titanium molybdenum nitride (TiMoN2) (#187) (biaxially strained by +1% in the (0001) plane) was studied in DFT-PBEsol, where its average volume per atom equals 10 Å³/atom. NbFe6Sn6 intermetallic (#191) was studied in SevenNet-0 (machine-learned potential), where its E_form equals 0.0 eV per atom. Within PET-MAD-S 1.6 (machine-learned potential), SbNbBi2F2 (#187) (remark: doubtful: it includes the strain energy of another functional's geometry) is found to have an E_form of -0.7 eV per atom. thallium indium gallium selenide (Tl2InGaSe4) (#121) was studied in DFT-PBEsol, where its lowest optical phonon frequency at Γ (imaginary shown as negative) equals 19.62 1/cm.